First-principles data

| Crystal | System | Method | Remark | Log10 of the reverse rate constant in s⁻¹ (250 °C) |
|---|---|---|---|---|
| clean (100)-oriented TiN surface | reaction [C4H9S]* + GaMe3 → Me* + [C4H9S]GaMe2 (GaMe3 = trimethylgallium) at a full inhibitor layer of butanethiol (bound by BuSH → C4H9S* + ½ H2; 5.6 per nm²), less one molecule per cell,, 1.78 nm² slab cell, gas phase at 10 Pa | transition-state theory on rev-vdW-DF2//r2SCAN+rVV10 | not checked against measurements; from a constrained structure, not a true saddle; in the adsorbed product the ligand only bridges to the surface; the products lie above the transition state; the reference layer relaxed to a lower form; the top may be a constrained point on the way into the layer; with estimated vibrations | 10.2 |